- Si(100)-(2×1), with one NH2 and one H on each dimer, and every NH2 on the same side of the row, band of the Si-N stretch of NH bonded to Mo and Si (mixed with the Mo-N stretch of NH bonded to Mo and Si; motion of the slab's own bonds; one mode per cell) at the reacting site after the step N-H* + MoO2Cl2 → N-MoO2Cl* + HCl, 1.2 nm² cell: GGA-PBEsol (remark: the product may have lower forms) harmonic wavenumber 579 cm-1
- gaseous Mn(OH)⁺, sextet, cation of: hydroxomanganese: ωB97X-D3(BJ) harmonic wavenumber (mode 1 of 3 in ascending order) 238 cm-1, harmonic wavenumber (mode 2 of 3 in ascending order) 809 cm-1, harmonic wavenumber (mode 3 of 3 in ascending order) 3926 cm-1
- α-cristobalite SiO2(101) surface with 4.9 single silanol groups per nm², band of the O-H stretch of weakly hydrogen-bonded OH bonded to Si (4 modes per cell), 1.6 nm² supercell: r²SCAN+rVV10 (remark: such values missed their lab check in r2SCAN+rVV10) harmonic wavenumber (intensity-weighted mean) 3692 cm-1, harmonic wavenumber with D in place of H 2690 cm-1
- bare Ge(100), with buckled dimers (p(2×2)), band of the Ge-Cl stretch of Cl bonded to Ge (one mode per cell) at the reacting site after the step HfCl4 → HfCl3* + Cl*, 1.3 nm² cell: r²SCAN+rVV10 (remark: the product may have lower forms) harmonic wavenumber 370 cm-1
- 4H-silicon carbide [#186], defect pair of a C-on-Si antisite defect and a Cl-on-C substitution, 4H polytype, charge +3, Cs symmetry, local vibrational mode: the highest of 4: HSE06 at r²SCAN's lattice (remark: may lie within the host's longitudinal optical band) harmonic wavenumber 1037 cm-1
- hydroxylated (-111) surface of monoclinic ZrO2 with 4.5 bridging OH groups per nm², band of the O-H stretch of OH bonded to two Zr (6 modes per cell), 1.3 nm² supercell: GGA-PBEsol (remark: such values missed their lab check in r2SCAN+rVV10) harmonic wavenumber (intensity-weighted mean) 3652 cm-1
- monoclinic HfO2 [P21/c], N on O's site next to Sc on Hf's site, charge +1, at a 3-fold site of O, C1 symmetry, local vibrational mode: the only one, mainly a stretch of O-N: HSE06 at r²SCAN's lattice (remark: its lab check passed, but had no case like this) harmonic wavenumber 1040 cm-1
- β-Si3N4(0001) with 6.0 NH2 and 6.0 NH per nm², band of the wag of NH2 bonded to Hf and Si (the higher in wavenumber of 2 such; one mode per cell) at the reacting site after the step N-H* + Hf(OMe)4 → N-Hf(OMe)3* + MeOH, 1.5 nm² cell: rev-vdW-DF2 (remark: such values missed their lab check in r2SCAN+rVV10; the product may have lower forms) harmonic wavenumber 871 cm-1